| formula | space group | case | theory | result |
|---|---|---|---|---|
| orthorhombic In<sub>2</sub>Ag<sub>3</sub>Au<sub>3</sub>Sb<sub>2</sub> | Pmm2 | 1/1 superlattice | TM | density of states within about 0.4 eV of the Fermi level 0.370 states/eV per atom |
| rhombohedral ordered AlP<sub>0.5</sub>Sb<sub>0.5</sub> | R-3m | - | r²SCAN+D4 | reflectance at 589 nm 36.19 %; refractive index at 589 nm 2.982; extinction coefficient at 589 nm 1.684; refractive index at 193 nm 0.903; extinction coefficient at 193 nm 2.695 |
| orthorhombic Hf<sub>4</sub>Cr<sub>2</sub>ZnCd | Pmmm | 2/2 superlattice | HSE | formation energy 0.21 eV per atom |
| orthorhombic InGaBiAs | Pmm2 | 1/1 superlattice | r²SCAN+D3(BJ) | density of states within about 0.4 eV of the Fermi level 0.070 states/eV per atom |